Crystal & System & Functional & Solute-to-nearest-Ni distance for the Mo solute [Å] & Solute-to-nearest-Al distance for the Mo solute [Å] & Hirshfeld-partitioned magnetic moment of solute Mo [Bohr magnetons] & Atomic volume of the Mo solute (Voronoi) [Å3] \\
\hline
Al-substituting Mo at the [001] symmetric tilt Σ5 (310) grain boundary in CsCl-type NiAl & most energetically favourable site, 1 impurity atom per 0.78 nm² & r2SCAN & 2.60 & 2.77 & 0.00 & 14.0 \\